Compound & Space group & Functional & Heat of formation [eV/atom] \\
\hline
orthorhombic In1 Ni3 Sn2 & Cmcm & PBEsol & -0.24 \\